Relaxed structures from a DFT study of Cr on Hf's site in HfZrO4 (Pc)

They can include metastable forms and reference structures, such as a clean host or a free molecule. Learned potentials proposed many of the starting structures, and made any amorphous part.

A periodic cell (CrHf23O96Zr24, charge -1, net moment 3 μB), relaxed in HSE06:
144
Lattice="-5.2731 -10.1022 5.0861 -5.25 5.0511 -10.1482 5.2808 -5.0511 -10.1641" pbc="T T T"
Zr -0.136 -1.132 -17.822
O -1.4 -4.867 -16.485
O -1.384 0.193 -16.522
O -0.702 -2.185 -15.974
Hf -2.443 -6.226 -15.214
Hf 0.187 -3.859 -15.233
Hf -2.427 -1.171 -15.239
Cr -4.881 -8.832 -15.022
O -1.181 -4.869 -13.956
O -3.808 -0.18 -13.959
O -1.176 0.178 -13.981
O -3.81 -5.221 -13.945
O -4.544 -7.901 -13.362
O -1.919 -7.225 -13.411
O -4.552 -2.869 -13.413
O 0.702 -2.862 -13.438
O -1.922 -2.178 -13.433
Zr -2.756 -8.911 -12.665
Zr -5.407 -6.222 -12.659
Zr -0.147 -6.238 -12.682
Zr -2.775 -3.857 -12.675
Zr 2.485 -3.889 -12.688
Zr -0.14 -1.182 -12.696
Zr -2.787 1.192 -12.687
O 3.714 -5.028 -11.551
O -4.029 -10.288 -11.419
O -1.399 -9.925 -11.395
O -4.044 -5.228 -11.393
O 1.158 -5.22 -11.409
O -1.431 -4.873 -11.403
O -4.04 -0.181 -11.409
O -1.405 0.183 -11.427
O -3.339 -7.91 -10.861
O -0.72 -7.26 -10.873
O 1.912 -2.87 -10.88
O -3.351 -2.848 -10.874
O -5.976 -2.196 -10.856
O -0.721 -2.195 -10.896
O -3.338 2.191 -10.875
O -5.966 -7.235 -10.844
Hf 2.821 -6.215 -10.166
Hf -2.449 -1.168 -10.154
Hf -2.434 -11.29 -10.133
Hf -5.067 -8.926 -10.147
Hf 0.189 -8.939 -10.131
Hf -2.444 -6.233 -10.133
Hf -5.086 -3.875 -10.127
Hf 0.17 -3.869 -10.148
Hf -5.078 1.176 -10.138
O 4.12 -4.826 -8.975
O -3.813 -10.277 -8.887
O -1.173 -9.949 -8.854
O -3.814 -5.226 -8.867
O 1.45 -5.225 -8.889
O -6.45 -4.88 -8.862
O -1.184 -4.882 -8.875
O -3.815 -0.173 -8.875
O -6.445 0.179 -8.866
O -1.187 0.18 -8.9
O 0.718 -2.867 -8.355
O -1.916 -2.19 -8.365
O -4.545 2.211 -8.356
O -1.922 -12.297 -8.332
O -4.547 -7.926 -8.334
O 0.721 -7.911 -8.345
O -7.186 -7.233 -8.328
O -1.915 -7.245 -8.336
O 3.353 -7.21 -8.345
O -4.553 -2.867 -8.335
O -7.196 -2.187 -8.31
Zr -2.769 -8.937 -7.595
Zr 2.491 -8.906 -7.609
Zr -5.414 -6.243 -7.593
Zr -0.142 -6.235 -7.601
Zr -8.091 -3.879 -7.553
Zr -2.779 -3.862 -7.597
Zr 2.501 -3.868 -7.639
Zr -5.422 -1.189 -7.59
Zr -0.146 -1.183 -7.626
Zr -2.786 1.198 -7.605
Zr -0.149 -11.354 -7.536
O -1.41 0.176 -6.361
O -4.044 -10.289 -6.344
O 1.228 -10.281 -6.326
O -1.409 -9.955 -6.31
O -9.322 -5.231 -6.32
O -4.042 -5.236 -6.323
O 1.229 -5.229 -6.34
O -6.674 -4.866 -6.317
O -1.411 -4.874 -6.33
O -4.052 -0.172 -6.334
O -0.687 -12.373 -5.753
O -3.345 -7.911 -5.797
O 1.912 -7.903 -5.801
O -0.719 -7.257 -5.804
O -5.986 -7.243 -5.789
O -3.36 -2.851 -5.81
O 1.925 -2.861 -5.8
O -5.989 -2.193 -5.781
O -0.719 -2.203 -5.833
O -3.344 2.188 -5.787
O -8.627 -2.864 -5.737
Hf -2.412 -11.34 -5.054
Hf -5.08 -8.931 -5.078
Hf 0.182 -8.929 -5.064
Hf -7.744 -6.209 -5.072
Hf -2.45 -6.23 -5.063
Hf -5.085 -3.875 -5.059
Hf 0.187 -3.861 -5.063
Hf -2.445 -1.175 -5.073
O -3.824 -10.285 -3.816
O -1.188 -9.921 -3.792
O -9.088 -5.163 -3.808
O -3.821 -5.226 -3.796
O -6.455 -4.871 -3.788
O -1.185 -4.892 -3.804
O -3.831 -0.189 -3.803
O -1.187 0.174 -3.846
O -4.566 -7.923 -3.271
O -7.209 -7.215 -3.256
O -1.929 -7.243 -3.268
O -4.568 -2.871 -3.263
O 0.702 -2.863 -3.269
O -1.923 -2.219 -3.318
O -1.94 -12.255 -3.219
Zr -2.791 -8.929 -2.538
Zr -5.421 -6.24 -2.522
Zr -0.161 -6.239 -2.523
Zr -2.784 -3.857 -2.518
Zr -0.166 -1.148 -2.493
O -4.05 -10.291 -1.263
O -1.43 -4.886 -1.251
O -1.426 -9.913 -1.245
O -4.061 -5.241 -1.242
O -3.357 -7.907 -0.736
O -5.995 -7.259 -0.728
O -3.371 -2.853 -0.73
O -0.735 -2.232 -0.726
Hf -2.46 -11.281 0.018
Hf -5.088 -8.934 0
Hf -2.471 -6.238 0.027
O -3.835 -10.274 1.272
O -3.817 -5.215 1.288
O -4.56 -7.915 1.787
